Calculated properties

We ran r2SCAN meta-GGA on a (101)-oriented Pt₅ZnP surface (P4/mmm) (terminated by half a layer of Pt over Pt and Pt) and found that its outer atoms move out from slab middle (Pt) is -0.28 Å.

We ran r²SCAN+rVV10 on a (101)-oriented tetragonal CsAuI₃ perovskite surface (terminated by half a layer of Au over I) and found that its outer atoms move out from slab middle (Au) is -1.38 Å.

We ran r²SCAN+U on the (100) surface of Ca4Mn2O7 (Cmce) (ending in 2 O over 2 Ca) and found that its outer atoms move out from slab middle (O) is 0.00 Å.

When a (101)-oriented HoAu₄ surface (I4/m) (terminated by Au over Au and Ho) is calculated with r2SCAN meta-GGA, the outer atoms move out from slab middle (Au) is -0.12 Å.

We ran r2SCAN meta-GGA on the (001) surface of Er5Au2Sb (I4/mcm) (ending in half a plane of Sb over 2 Er) and found that its outer atoms move out from slab middle (Sb) is -0.15 Å.

When a (010)-oriented Mg₃Se₂S surface (Cc) (terminated by Mg₂SeS over Mg₂Se₂) is calculated with r²SCAN+rVV10, the outer atoms move out from slab middle (Se) is 0.17 Å, the outer atoms move out from slab middle (Mg) is -0.37 Å and the outer atoms move out from slab middle (S) is 0.05 Å.

We ran r2SCAN meta-GGA on the (021) surface of Mn5Ge2 (Ibam) (ending in Mn over Mn and MnGe2) and found that its outer atoms move out from slab middle (Mn) is -0.14 Å.

We ran r2SCAN meta-GGA on a (001)-oriented stannite-type CuZn₂InS₄ surface (terminated by half a layer of Zn over 2 S) and found that its outer atoms move out from slab middle (Zn) is -1.07 Å.

We ran r²SCAN+rVV10 on the (001) surface of Tl2CeP2S7 (P21/c) (ending in S over S and Tl) and found that its outer atoms move out from slab middle (S) is 0.14 Å.

When the (010) surface of Zr3InC (Cmcm) (ending in half a plane of In over 2 Zr) is calculated with r2SCAN meta-GGA, the outer atoms move out from slab middle (In) is -0.09 Å.

We ran r2SCAN meta-GGA on the (111) surface of La3Ga2Sn3 (Cmcm) (ending in La over La and Ga) and found that its outer atoms move out from slab middle (La) is -0.24 Å.

When the (011) surface of Bi2Te2O5(TeO3)2 (P21/c) (ending in O over BiTeO, O and TeO) is calculated with r2SCAN meta-GGA, the outer atoms move out from slab middle (O) is -0.42 Å.

We ran r²SCAN+rVV10 on a (201̄)-oriented Tl₂Cu₂Hf₃Se₈ surface (C2/m) (terminated by Tl over Se) and found that its outer atoms move out from slab middle (Tl) is -0.39 Å.

When a (100)-oriented Rb₂CuBr₃ surface (Pnma) (terminated by Rb over Br and Br) is calculated with r²SCAN+rVV10, the outer atoms move out from slab middle (Rb) is -0.28 Å.

When the (100) surface of Ba2MgUO6 (Fm-3m) (ending in half a plane of Ba2O2 over MgUO4) is calculated with r2SCAN meta-GGA, the outer atoms move out from slab middle (O) is -0.03 Å and the outer atoms move out from slab middle (Ba) is -0.31 Å.

When a (010)-oriented Rb₂ZnH₄ surface (Pnma) (terminated by H over Rb₂ZnH₂) is calculated with r2SCAN meta-GGA, the outer atoms move out from slab middle (H) is -0.09 Å.